At the DFT (PBEsol) level, BaSr2Sc2S6 (I4mm) (remark: doubtful: the cell and its end members may not have kept one structure) shows an energy of mixing from Ba3Sc2S6 and Sr3Sc2S6 in the Fmmm structure of -4.724 meV/atom.